HSE06 gives tau-MnAl (+1% strain applied along the [100] axis) (remark: doubtful) a lowest zone-center optical phonon frequency (negative if imaginary) of 249.9 cm^-1.
HSE06 predicts that IrNi5 (Cmmm, No. 65) (remark: doubtful: the cell isn't fully relaxed) has a calculated E_gap of 0.00 eV.
MACE-MPA-0 (machine-learned potential) predicts that Heusler Co2FeSi (-3.6% uniaxial deformation along [001], cell otherwise fixed) has an E(ε) − E(0) of 13.83 meV atom⁻¹ and a tension-positive uniaxial stress of -11.80 GPa.
r2SCAN predicts that Sn2GeSi5 (P-42m, No. 111) has a cell length a of 5.738 Å, a lattice parameter c of 5.784 Å, a crystal density of 3.928 g/cm3 and an average nearest-neighbour interatomic distance of 2.447 Å.
HSE06 predicts that Ti4AsSiN2 (P-6m2, No. 187) (remark: without LO-TO splitting) has a highest Γ-point phonon frequency of 580 cm^-1.
LDA predicts that La2NiGa (R3m) has an atomic volume of 23.3 Å³/atom.
r2SCAN predicts that Mn3AgN (P-4m2, No. 115) has a net spin moment of 0.00 μ_B/atom.
WC gives BeZn3Te4 (P-43m, No. 215) (under biaxial strain of +3% in the (001) plane) a calculated minimum vertical band gap of 1.346 eV.
EAM (force field) predicts that W (Pm-3n) (+1% uniaxial strain along [110]) has an E(ε) − E(0) of 0.973 meV atom⁻¹ and a tension-positive uniaxial stress of 2.079 GPa.
HSE06 predicts that SrCuTeF (P4/nmm, No. 129) has a calculated E_gap of 2.56 eV.
HSE06 predicts that KBrF6 (R-3, No. 148) (same cell size and shape as KClF6) has a calculated E_gap of 5.10 eV.
rSCAN gives MgHfPtZn (F-43m, No. 216) a N(E) within ~0.2 eV of EF of 0.434 states/eV per atom and a Fermi-surface average of vF of 4.589 10⁵ m/s.
HSE06 gives TiHfIr2 (P4/mmm, No. 123) a N(E) within ~0.2 eV of EF of 0.409 states/eV per atom and a Fermi-surface average of vF of 4.284 10⁵ m/s.
r2SCAN predicts that Al2PSb (P-4m2, No. 115) has a cell length a of 4.111 Å, a lattice parameter c of 5.838 Å, a crystal density of 3.478 g/cm3, an average nearest-neighbour interatomic distance of 2.477 Å, a minimum first-shell coordination distance d_min of P of 2.429 Å and a maximum distance from P to its first-shell neighbors of 2.429 Å.
vdW-DF-cx predicts that Hf2TiS6 (P-3m1) has a calculated E_gap of 0.30 eV.
PBEsol predicts that Zn3Ga3Sb2AsS3 (Cm, No. 8) has an atomic volume of 23.0 Å³/atom.
LDA predicts that Zn2In (Cmcm, No. 63) has a heat of formation of 0.12 eV/atom.
r2SCAN predicts that Cs2NaSbSe4 (I-42m) has a heat of formation of -1.00 eV/atom.
PBEsol predicts that Mg5O2Te3 (I-4m2, No. 119) has a hole conductivity effective mass (directional harmonic mean) of 0.526 m₀, a GH of 11.34 GPa, an aggregate Young's modulus Y (VRH) of 31.91 GPa, an elastic stiffness c11 of 92.44 GPa and an elastic stiffness c12 of 45.24 GPa.
r2SCAN predicts that CaSn2Sb (P4/mmm) (-1.5% biaxial strain in the (001) plane) has a cell length a of 4.571 Å, a lattice parameter c of 5.102 Å, a crystal density of 6.219 g/cm3, an average nearest-neighbour interatomic distance of 3.232 Å, a minimum first-shell coordination distance d_min of Ca of 3.232 Å and a maximum distance from Ca to its first-shell neighbors of 3.425 Å.
PBEsol gives Cu2Co2PtNi (P4/mmm, No. 123) a net spin moment of 0.66 μ_B/atom.
r2SCAN+D3(BJ) gives Ga2InSbTe6 (Cm, No. 8) a crystal density of 6.043 g/cm3, an average nearest-neighbour interatomic distance of 2.737 Å, a cell length a of 21.04 Å, a unit-cell edge length b of 4.122 Å, a lattice parameter c of 7.263 Å and a lattice parameter β (conventional cell) of 95.21 deg.
vdW-DF2 predicts that ScHfRu2 (Immm, No. 71) has a calculated E_gap of 0.00 eV.
PBEsol+D3(BJ) gives HgTe (P3221) (+1.2% shear strain between [11-20] and [0001]) an E(ε) − E(0) of 0.313 meV atom⁻¹ and a shear stress of 0.302 GPa.